First-principles data

Crystal; Space group; Theory; Formation energy from the elements [eV/atom]
Mo₃N₂; R3m; PET-OMat-S (machine-learned potential); -0.22